Simulation summary

- Y_W substitutional defect in amorphous W₅₀Si₂₀N₃₀, mean of the per-site values: r2SCAN meta-GGA (remark: not checked against measurements; a learned potential made the glass; some hops end in hardly any well; some hops differ from the host atom's; only 2 sites gave a value; sites were chosen for an easy hop of the host's atom) ΔE_a vs W self-diffusion, vacancy hop (barrier difference − binding) -0.63 eV
- wurtzite-structure GaN containing 8.33 at.% calcium and 8.33 at.% titanium relative to total cations, single-domain (0001) epitaxial film, 0% biaxial strain, alloy modeled by one Ga₄₀Ca₄Ti₄N₄₈ SQS: r2SCAN meta-GGA (remark: not checked against measurements) C11 302 GPa, C12 130 GPa, C13 104 GPa, C33 303 GPa, C44 81 GPa
- solid Fe(C5H4Br)2 (C5H4Br has SMILES Brc1ccc[cH-]1), molecules packed in space group P21, Z(primitive) = 2: rev-vdW-DF2 Fe-C bond length (avg.) 2.035 Å, min. intermol. C-H dist. 2.62 Å, nearest H–H distance between neighbouring molecules 2.18 Å, min. intermol. Br-C dist. 3.43 Å
- α-cristobalite SiO2(101) with 4.9 single silanols per nm², reaction O-Pd(acac)* + H2 → O-PdH* + Hacac (co-reactant's ligand exchange; following O-H* + Pd(acac)2 → O-Pd(acac)* + Hacac; the grafted Pd is bonded to one O and one OH of the surface), 1.63 nm² cell: r2SCAN+rVV10 saddle-point distance R(H···O) of the bond formed in the reaction 2.23 Å, saddle-point distance R(Pd···H) of the bond formed in the reaction 1.94 Å, H-H distance at the transition state (a bond that the reaction breaks) 0.78 Å, transition-state Pd-O bond length, shorter of the two bonds broken 1.94 Å, transition-state Pd-O bond length, longer of the two bonds broken 2.45 Å
- amorphous In-Ga-Zn oxide (In:Ga:Zn = 1:1:2), Zn atom (neighbours O at 1.88, 1.89 and 1.95 Å; nearest metal In at 2.95 Å; 2.12 Å from the defect) at an O vacancy (charge +2; the missing O was bonded to 1 Ga and 3 Zn; nearest metals Zn at 2.1 Å, Zn at 2.3 Å, Ga at 2.9 Å, Zn at 2.9 Å and Zn at 3.4 Å): r2SCAN meta-GGA (remark: not checked against measurements; a learned potential made the glass; without the cell's charged background, about 0.2 eV higher per unit of positive charge; with the core hole its sign may differ) initial-state Zn 1s core-level shift (CLS) from the mean Zn binding energy in the defect-free film 0.87 eV, initial-state Zn 1s core-level binding energy shift relative to the same atom in the defect-free structure 0.74 eV
- bare, unpassivated (110) GaAs, Ti atom (bonded to 4 N, and to As of the surface) of intact adsorbed Ti(NMe2)4, adsorbed at an areal density of 0.74/nm²: PBEsol ΔSCF on r2SCAN+rVV10 geometries (remark: not checked against measurements; less sure, as electrons probably drifted into a level that the hole pulls down; less sure for a transition metal in a compound) core-level Ti 2p3/2 binding-energy shift (relative to Ti bonded to 4 N in gaseous Ti(NMe2)4) 0.48 eV
- (0001) surface of β-Si₃N₄ terminated by Cl (6.0 nm⁻²) and NH (6.0 nm⁻²), etch step (*N)2(*NH)SiCl + HF(g) + NH3(g) → (*N)2SiClF + *NH2 + NH3(g) (HF breaking the Si-N back bond (to *NH), with NH3 as the proton's relay), 1.50 nm² surface cell: RPBE//r2SCAN+rVV10 (remark: not checked against measurements) energy of co-adsorption of both molecules prior to reaction (exothermic negative) -0.19 eV
- reaction Mo((CH₃)₃CN)2(N(CH₃)₂)2* → Mo((CH₃)₃CN)2(CH₃NCH₂)(N(CH₃)₂)* + H* on Mo(110) precovered with 14.3 Si per nm², surface cell area 1.75 nm²: r2SCAN+rVV10//rev-vdW-DF2 (remark: the same calculation in rev-vdW-DF2 missed its lab check on clean surfaces' barriers; the surface itself rearranges; an adsorbed state may be short-lived) activation barrier for the back reaction starting from separately adsorbed products 2.31 eV